Computed values

* Mn5Si3-type Zr5Si3, Ag_Zr defect (8-fold site), site fraction 1/20: hybrid DFT (HSE06) substitution energy E_sub 2.32 eV